Simulation summary

compound & space group & method & remark & result \\
\hline
C₃TiVW & P3m1 & r2SCAN meta-GGA & without LO-TO splitting & ω_max(Γ) 683 1/cm \\
C₄MoTaV₂ & R3m & DFT (PBEsol) & - & lowest zone-center optical phonon frequency (negative if imaginary) 88.90 1/cm \\
Cd₄SeTe₄Zn & Imm2 & LAK & doubtful: it includes the strain energy of another functional's geometry & enthalpy of formation -0.63 eV/atom \\
HRhSe₂ & Pmn2₁ & HSE12 & - & theoretical energy gap 1.02 eV \\